DFT results

cubic diindium trioxide, Va_In-N_O associate, charge +1, spin 1/2, on the In site with 6 O at a mean 2.19 Å, about C1 symmetry, nucleus: In with 6 O at 2.15 to 2.33 Å, 3.49 Å from the atom with the most spin by DD-PBE0 on HSE06 geometries (remark: this charge is never the stable one; the isotropic part lacks core polarization) => A_iso(¹¹⁵In) 19.3 MHz, axial component of the ¹¹⁵In hyperfine tensor, (A∥ − a_iso)/2 1.93 MHz